| Crystal | Symmetry | Theory | Atomic volume [Å³/atom] |
|---|---|---|---|
| CsTi2SbO6 | P2_1/m | r2SCAN | 19 |